RbMnCl3·2H2O (space group P-1) by r2SCAN+U shifted to the HSE06 gap -> direct absorption onset at α = 1 μm⁻¹ 5.81 eV, theoretical absorption onset energy minus bandgap 0.53 eV, direct absorption onset at α = 10 μm⁻¹ 6.71 eV, α_dir(589 nm) 0.00 per μm, ideal solar cell efficiency η (thickness L = 0.5 μm, direct absorption) 0.0 %
C10H10F6N2Ti (space group Ibam, No. 72) by r2SCAN+rVV10 shifted to the HSE06 gap -> direct absorption onset at α = 1 μm⁻¹ 4.54 eV, theoretical absorption onset energy minus bandgap 0.00 eV, direct absorption onset at α = 10 μm⁻¹ 4.54 eV, α_dir(589 nm) 0.00 per μm, ideal solar cell efficiency η (thickness L = 0.5 μm, direct absorption) 0.0 %
C14H14Cl2N2O4Zn (space group C2/c, No. 15) by r2SCAN+rVV10 shifted to the HSE06 gap -> direct absorption onset at α = 1 μm⁻¹ 4.63 eV, theoretical absorption onset energy minus bandgap 0.56 eV, direct absorption onset at α = 10 μm⁻¹ 4.63 eV, α_dir(589 nm) 0.00 per μm, ideal solar cell efficiency η (thickness L = 0.5 μm, direct absorption) 0.0 %
Sc3SbO7 (space group Cmcm) by r2SCAN shifted to the HSE06 gap -> direct absorption onset at α = 1 μm⁻¹ 5.66 eV, theoretical absorption onset energy minus bandgap 0.52 eV, direct absorption onset at α = 10 μm⁻¹ 5.96 eV, α_dir(589 nm) 0.00 per μm, ideal solar cell efficiency η (thickness L = 0.5 μm, direct absorption) 0.0 %
ZnCrO4 (space group P21/c) by r2SCAN shifted to the HSE06 gap -> direct absorption onset at α = 1 μm⁻¹ 3.70 eV, theoretical absorption onset energy minus bandgap 0.11 eV, direct absorption onset at α = 10 μm⁻¹ 3.90 eV, α_dir(589 nm) 0.00 per μm, ideal solar cell efficiency η (thickness L = 0.5 μm, direct absorption) 0.6 %
NaTlPb2Br6 (space group R3, No. 146) by r2SCAN+rVV10 shifted to the HSE06 gap -> direct absorption onset at α = 1 μm⁻¹ 3.46 eV, theoretical absorption onset energy minus bandgap 0.06 eV, direct absorption onset at α = 10 μm⁻¹ 3.88 eV, α_dir(589 nm) 0.00 per μm, ideal solar cell efficiency η (thickness L = 0.5 μm, direct absorption) 1.4 %
K3Li2PtF9 (space group P-3m1, No. 164) by r2SCAN shifted to the HSE06 gap -> direct absorption onset at α = 1 μm⁻¹ 5.04 eV, theoretical absorption onset energy minus bandgap 0.25 eV, direct absorption onset at α = 10 μm⁻¹ 5.68 eV, α_dir(589 nm) 0.00 per μm, ideal solar cell efficiency η (thickness L = 0.5 μm, direct absorption) 0.0 %
columbite-type NiV2O6 by r2SCAN+U shifted to the HSE06 gap -> direct absorption onset at α = 1 μm⁻¹ 3.25 eV, theoretical absorption onset energy minus bandgap 0.19 eV, direct absorption onset at α = 10 μm⁻¹ 3.34 eV, α_dir(589 nm) 0.00 per μm, ideal solar cell efficiency η (thickness L = 0.5 μm, direct absorption) 2.4 %
Tl3AtF2 (space group P2_1/m, No. 11) by r2SCAN+rVV10 shifted to the HSE06 gap -> direct absorption onset at α = 1 μm⁻¹ 3.08 eV, theoretical absorption onset energy minus bandgap 0.32 eV, direct absorption onset at α = 10 μm⁻¹ 3.19 eV, α_dir(589 nm) 0.00 per μm, ideal solar cell efficiency η (thickness L = 0.5 μm, direct absorption) 3.4 %
Sr2Zn2O2SeS (space group P3m1) by r2SCAN shifted to the HSE06 gap -> direct absorption onset at α = 1 μm⁻¹ 3.22 eV, theoretical absorption onset energy minus bandgap 0.12 eV, direct absorption onset at α = 10 μm⁻¹ 3.95 eV, α_dir(589 nm) 0.00 per μm, ideal solar cell efficiency η (thickness L = 0.5 μm, direct absorption) 2.3 %
K2ThI2Br4 (space group I4/mmm, No. 139) by r2SCAN+rVV10 shifted to the HSE06 gap -> direct absorption onset at α = 1 μm⁻¹ 4.86 eV, theoretical absorption onset energy minus bandgap 0.25 eV, direct absorption onset at α = 10 μm⁻¹ 4.95 eV, α_dir(589 nm) 0.00 per μm, ideal solar cell efficiency η (thickness L = 0.5 μm, direct absorption) 0.0 %
K3ScV2O8 (space group P-3m1, No. 164) by r2SCAN shifted to the HSE06 gap -> direct absorption onset at α = 1 μm⁻¹ 4.83 eV, theoretical absorption onset energy minus bandgap 0.12 eV, direct absorption onset at α = 10 μm⁻¹ 5.18 eV, α_dir(589 nm) 0.00 per μm, ideal solar cell efficiency η (thickness L = 0.5 μm, direct absorption) 0.0 %
KH7C3O3 (space group C2/m, No. 12) by r2SCAN+rVV10 shifted to the HSE06 gap -> direct absorption onset at α = 1 μm⁻¹ 6.11 eV, theoretical absorption onset energy minus bandgap 0.59 eV, direct absorption onset at α = 10 μm⁻¹ 6.67 eV, α_dir(589 nm) 0.00 per μm, ideal solar cell efficiency η (thickness L = 0.5 μm, direct absorption) 0.0 %
paralstonite Ba0.5Ca0.5CO3 by r2SCAN shifted to the HSE06 gap -> direct absorption onset at α = 1 μm⁻¹ 7.06 eV, theoretical absorption onset energy minus bandgap 0.96 eV, direct absorption onset at α = 10 μm⁻¹ 8.26 eV, α_dir(589 nm) 0.00 per μm, ideal solar cell efficiency η (thickness L = 0.5 μm, direct absorption) 0.0 %
Na2HfSi2O7 (space group P-1) by r2SCAN shifted to the HSE06 gap -> direct absorption onset at α = 1 μm⁻¹ 7.24 eV, theoretical absorption onset energy minus bandgap 0.77 eV, direct absorption onset at α = 10 μm⁻¹ 7.70 eV, α_dir(589 nm) 0.00 per μm, ideal solar cell efficiency η (thickness L = 0.5 μm, direct absorption) 0.0 %
SnCl4 (space group P2_1/c, No. 14) by r2SCAN+rVV10 shifted to the HSE06 gap -> direct absorption onset at α = 1 μm⁻¹ 4.70 eV, theoretical absorption onset energy minus bandgap 0.03 eV, direct absorption onset at α = 10 μm⁻¹ 4.96 eV, α_dir(589 nm) 0.00 per μm, ideal solar cell efficiency η (thickness L = 0.5 μm, direct absorption) 0.0 %
C12H24Br2N6S3Zn (space group R3) by r2SCAN+rVV10 shifted to the HSE06 gap -> direct absorption onset at α = 1 μm⁻¹ 5.33 eV, theoretical absorption onset energy minus bandgap 0.00 eV, direct absorption onset at α = 10 μm⁻¹ 5.40 eV, α_dir(589 nm) 0.00 per μm, ideal solar cell efficiency η (thickness L = 0.5 μm, direct absorption) 0.0 %
RbErSeS (space group R3m, No. 160) by r2SCAN+rVV10 shifted to the HSE06 gap (remark: 4f levels left out) -> direct absorption onset at α = 1 μm⁻¹ 3.71 eV, theoretical absorption onset energy minus bandgap 0.85 eV, direct absorption onset at α = 10 μm⁻¹ 3.82 eV, α_dir(589 nm) 0.00 per μm, ideal solar cell efficiency η (thickness L = 0.5 μm, direct absorption) 0.4 %
SrMn2F6 (space group C2/m) by r2SCAN+U shifted to the HSE06 gap -> direct absorption onset at α = 1 μm⁻¹ 6.29 eV, theoretical absorption onset energy minus bandgap 1.46 eV, direct absorption onset at α = 10 μm⁻¹ 8.43 eV, α_dir(589 nm) 0.00 per μm, ideal solar cell efficiency η (thickness L = 0.5 μm, direct absorption) 0.0 %
RbNbCl6 (space group R-3) by r2SCAN+rVV10 shifted to the HSE06 gap -> direct absorption onset at α = 1 μm⁻¹ 3.40 eV, theoretical absorption onset energy minus bandgap 0.08 eV, direct absorption onset at α = 10 μm⁻¹ 3.49 eV, α_dir(589 nm) 0.00 per μm, ideal solar cell efficiency η (thickness L = 0.5 μm, direct absorption) 1.7 %
AcAg(SeO3)2 (space group R-3) by r2SCAN shifted to the HSE06 gap -> direct absorption onset at α = 1 μm⁻¹ 5.26 eV, theoretical absorption onset energy minus bandgap 0.12 eV, direct absorption onset at α = 10 μm⁻¹ 5.78 eV, α_dir(589 nm) 0.00 per μm, ideal solar cell efficiency η (thickness L = 0.5 μm, direct absorption) 0.0 %
KLi6UO6 (space group R-3m, No. 166) by r2SCAN+U shifted to the HSE06 gap -> direct absorption onset at α = 1 μm⁻¹ 5.60 eV, theoretical absorption onset energy minus bandgap 1.48 eV, direct absorption onset at α = 10 μm⁻¹ 5.97 eV, α_dir(589 nm) 0.00 per μm, ideal solar cell efficiency η (thickness L = 0.5 μm, direct absorption) 0.0 %
CrZrNbO6 (space group P4_2nm, No. 102) by r2SCAN+U shifted to the HSE06 gap -> direct absorption onset at α = 1 μm⁻¹ 4.06 eV, theoretical absorption onset energy minus bandgap 0.41 eV, direct absorption onset at α = 10 μm⁻¹ 4.45 eV, α_dir(589 nm) 0.00 per μm, ideal solar cell efficiency η (thickness L = 0.5 μm, direct absorption) 0.1 %
KTbCu2F8 (space group I422, No. 97) by r2SCAN shifted to the HSE06 gap (remark: 4f levels left out) -> direct absorption onset at α = 1 μm⁻¹ 5.64 eV, theoretical absorption onset energy minus bandgap 0.06 eV, direct absorption onset at α = 10 μm⁻¹ 5.79 eV, α_dir(589 nm) 0.00 per μm, ideal solar cell efficiency η (thickness L = 0.5 μm, direct absorption) 0.0 %
RbK2ScV2O8 (space group P-3m1, No. 164) by r2SCAN shifted to the HSE06 gap -> direct absorption onset at α = 1 μm⁻¹ 4.84 eV, theoretical absorption onset energy minus bandgap 0.12 eV, direct absorption onset at α = 10 μm⁻¹ 5.19 eV, α_dir(589 nm) 0.00 per μm, ideal solar cell efficiency η (thickness L = 0.5 μm, direct absorption) 0.0 %
Mg3Si2O5(OH)4 (space group P6_3cm, No. 185) by r2SCAN+rVV10 shifted to the HSE06 gap -> direct absorption onset at α = 1 μm⁻¹ 6.32 eV, theoretical absorption onset energy minus bandgap 0.04 eV, direct absorption onset at α = 10 μm⁻¹ 8.76 eV, α_dir(589 nm) 0.00 per μm, ideal solar cell efficiency η (thickness L = 0.5 μm, direct absorption) 0.0 %
Ag2CdBr2Cl2 (space group Pmn2_1, No. 31) by r2SCAN+rVV10 shifted to the HSE06 gap -> direct absorption onset at α = 1 μm⁻¹ 3.18 eV, theoretical absorption onset energy minus bandgap 0.31 eV, direct absorption onset at α = 10 μm⁻¹ 4.58 eV, α_dir(589 nm) 0.00 per μm, ideal solar cell efficiency η (thickness L = 0.5 μm, direct absorption) 3.2 %
C4H8N2O6U (space group C2/c, No. 15) by r2SCAN+rVV10 shifted to the HSE06 gap -> direct absorption onset at α = 1 μm⁻¹ 3.17 eV, theoretical absorption onset energy minus bandgap 0.00 eV, direct absorption onset at α = 10 μm⁻¹ 3.27 eV, α_dir(589 nm) 0.00 per μm, ideal solar cell efficiency η (thickness L = 0.5 μm, direct absorption) 2.9 %
C3H6BrLiN2 (space group P2_1/c, No. 14) by r2SCAN+rVV10 shifted to the HSE06 gap -> direct absorption onset at α = 1 μm⁻¹ 5.97 eV, theoretical absorption onset energy minus bandgap 0.14 eV, direct absorption onset at α = 10 μm⁻¹ 6.53 eV, α_dir(589 nm) 0.00 per μm, ideal solar cell efficiency η (thickness L = 0.5 μm, direct absorption) 0.0 %
Ba2PdUO6 (space group C2/m, No. 12) by r2SCAN shifted to the HSE06 gap -> direct absorption onset at α = 1 μm⁻¹ 3.03 eV, theoretical absorption onset energy minus bandgap 0.22 eV, direct absorption onset at α = 10 μm⁻¹ 3.42 eV, α_dir(589 nm) 0.00 per μm, ideal solar cell efficiency η (thickness L = 0.5 μm, direct absorption) 4.8 %
CoC2O4·4H2O (space group P-1, No. 2) by r2SCAN+U+rVV10 shifted to the HSE06 gap -> direct absorption onset at α = 1 μm⁻¹ 4.33 eV, theoretical absorption onset energy minus bandgap 0.01 eV, direct absorption onset at α = 10 μm⁻¹ 4.41 eV, α_dir(589 nm) 0.00 per μm, ideal solar cell efficiency η (thickness L = 0.5 μm, direct absorption) 0.0 %
YBi3O4Cl4 (space group Pmm2) by r2SCAN shifted to the HSE06 gap+SOC -> direct absorption onset at α = 1 μm⁻¹ 3.78 eV, theoretical absorption onset energy minus bandgap 0.41 eV, direct absorption onset at α = 10 μm⁻¹ 4.35 eV, α_dir(589 nm) 0.00 per μm, ideal solar cell efficiency η (thickness L = 0.5 μm, direct absorption) 0.4 %